With r²SCAN, we obtain for Cl substituting for Al at the Σ5 (210)[001] symmetric tilt grain boundary in CsCl-type RuAl (substituting on the most open Al site, one solute atom per 1.19 nm²) (remark: not checked against measurements) an E_seg relative to a substitutional site in bulk RuAl (negative if bound) of -0.45 eV.